First-principles data

Ge8H24N6NiO4 (P-1) | rVV10 | ΔEf -0.05 eV atom⁻¹